DFT-LDA predicts that tetragonal EuIr2Sb2 (europium iridium antimonide) (I4/mmm) has a theoretical band gap of 0.0 eV. r²SCAN gives tetragonal Ca3Sc2O6 (calcium scandium oxide) (I4/mmm) a theoretical band gap of 3.4 eV. rVV10 predicts that triclinic C4H5N3O5 (P-1) (+1.5% isotropic strain within the (001) plane) has a theoretical band gap of 2.4 eV. TPSS predicts that cubic RbHgBr3 (rubidium mercury bromide) (Pm-3m) has a theoretical band gap of 0.0 eV. HISS gives monoclinic HfSe2Te2Zr (P2/m) (-1.5% [100] uniaxial strain) a theoretical band gap of 0.3 eV. r2SCAN+rVV10 predicts that trigonal STe7V2W2 (P3m1) (-1% isotropic strain within the (0001) plane) has a theoretical band gap of 0.0 eV. HSE predicts that monoclinic Cl2CrH4O2 (C2/m) (magnetic ordering: 120° spiral) has a theoretical band gap of 3.9 eV. HSE gives orthorhombic CoIr2Ni3Pd2Si4 (Fmm2) a theoretical band gap of 0.0 eV. SCAN gives cubic AsBi3Ga4 (P-43m) a theoretical band gap of 0.0 eV. r2SCAN+D3(BJ) gives triclinic C17Fe5NiO16 (P-1) (remark: doubtful: the cell isn't fully relaxed) a theoretical band gap of 1.8 eV. mBJ predicts that tetragonal MgHgPb2As4 (magnesium mercury lead arsenide) (I-4) (ε_biax = +1% in the (001) plane, all other strains zero) has a theoretical band gap of 0.0 eV. GGA-PBEsol gives CsRbCu4As2 (Pmm2) a theoretical band gap of 0.0 eV. HSE gives YScCu2O4 (P-3m1) a theoretical band gap of 3.9 eV. r2SCAN+D3(BJ) predicts that monoclinic InNbS3 (indium niobium sulfide) (P2_1/m) has a theoretical band gap of 0.0 eV. HSEsol gives HfPt2S2Se4 (P3m1) a theoretical band gap of 0.7 eV. TM gives monoclinic NbSn2Te6 (niobium tin telluride) (C2/m) a theoretical band gap of 0.0 eV. OFR2 gives orthorhombic GeNi (Pnma) a theoretical band gap of 0.0 eV. HSE06@PBE gives orthorhombic BH4Na (Cmcm) a theoretical band gap of 7.9 eV. HSE predicts that Heusler AgAuZn2 has a theoretical band gap of 0.0 eV. DFT-LDA gives trigonal TiSnPtSe6 (titanium tin platinum selenide) (P3m1) (uniaxially strained by +2% along [1-100], zero transverse strain) a theoretical band gap of 0.0 eV. TM predicts that tetragonal TaTiPt2 intermetallic (P4/mmm) (with the lattice vectors of TaTiRu2) has a theoretical band gap of 0.0 eV. HSE gives trigonal UCu2P2 (uranium copper phosphide) (P-3m1) a theoretical band gap of 0.0 eV. AM05 predicts that trigonal Hf2C (hafnium carbide) (P-3m1) has a theoretical band gap of 0.0 eV. HSE gives ZnZrO3 (R3c) (on the lattice of ZnTiO3) a theoretical band gap of 6.0 eV. HSE gives monoclinic Ag4C4N4STe3 (Pm) a theoretical band gap of 2.6 eV. vdW-DF-cx predicts that hexagonal VPt3 intermetallic (P6_3/mmc) has a theoretical band gap of 0.0 eV. r²SCAN gives tetragonal ScCu4As2 (scandium copper arsenide) (P4_2/mnm) (with the lattice vectors of ScCu4P2) a theoretical band gap of 0.0 eV. PBE0 gives Sr4Te3S (Pm-3m) (+2% uniaxial strain along [001], other dimensions held) a theoretical band gap of 3.5 eV. GGA-PBEsol gives HfAuB4 (P6/mmm) a theoretical band gap of 0.0 eV. GGA-PBEsol gives tetragonal HgMn6S7 (mercury manganese sulfide) (I-4m2) a theoretical band gap of 0.0 eV. HSE12 predicts that rhombohedral Ca2OsBiO6 (calcium osmium bismuth oxide) (R-3) (-1% isotropic strain within the (0001) plane) has a theoretical band gap of 2.1 eV. HSE gives RbKNaAgF6 (F-43m) a theoretical band gap of 0.0 eV.